Calculated properties

PET-OMAD-S (machine-learned potential) predicts that a neutral Sb vacancy (6-fold site) in BaPd6Sb4 (P-6m2) (33-atom cell, from the pure elements) has an E_form of 1.7 eV.
TM gives a 2D form of CoI3 (R-3) (1L) (remark: doubtful) an average electron effective mass of 7.33 mₑ.
LDA gives substitutional zirconium on the cadmium site (Zr(Cd)) in zincblende cadmium telluride (F-43m) (substituted fraction x = 1/16) (remark: doubtful: the moment doesn't fit the electron count, so bands are partly filled on this k-mesh) a total magnetic moment per cell of 1.75 μ_B and a highest spin moment of any atom of 0.889 μ_B.
r2SCAN+D3(BJ) predicts that ordered NbPtS2Te0.5Se1.5 (P1) has a N(E) within ~0.4 eV of E_F of 0.463 states/eV per atom and a mixing energy relative to NbPtS2Se2 and NbPtS2Te2 in the Cm structure of -7.843 meV atom⁻¹.
HSE06 gives the (100) facet of MnSr2TeO6 (I4/m) (11.2 Å thick layer) (remark: not the ground state) an ionization potential (IP) of 6.2 eV.
Experiment gives undoped CuAlSe2 (chalcopyrite, I-42d) a band gap of 2.65 eV (110 K, direct). PBEsol predicts that substitutional indium on the copper site (In(Cu)) in chalcopyrite copper aluminum diselenide (I-42d) (with 10% indium) has a calculated largest gap near E_F of 0.474 eV and a calculated highest occupied to lowest unoccupied eigenvalue gap of 0.474 eV.
HSEsol predicts that the (001) facet of ordered In0.5Al0.5Se (C2/c) (12.3 Å thick layer) has a calculated minimum direct band gap of 1.793 eV.
HISS+SOC predicts that the (100) facet of Ga2AuMgBa (Imm2) (6.7 Å thick layer) (remark: doubtful: it includes the strain energy of another functional's geometry) has a specific surface energy of 0.8 J/m².
optB86b-vdW predicts that substitutional platinum on the iridium site (Pt(Ir)) in BiIrBa2N (P4/mmm) (substituted fraction x = 1/6) has a N(E) within ~0.4 eV of E_F of 0.385 states/eV per atom.
HSE06 predicts that the (010) surface of Fe5As (Cmmm) (17.8 Å film) has a net magnetic moment μ of 2.4 Bohr magnetons per atom.
PBEsol predicts that substitutional zinc on the platinum site (Zn(Pt)) in PtScGe (Pnma) (substituted fraction x = 1/8) has a N(E) within ~0.4 eV of E_F of 0.449 states/eV per atom.
DD-RSH-CAM predicts that Ge substituting for P in CsTaP2O8 (C2/m) (1 in 6) has a calculated highest occupied to lowest unoccupied eigenvalue gap of 6.125 eV, a total magnetic moment per cell of 1 μ_B and a highest spin moment of any atom of 0.833 μ_B.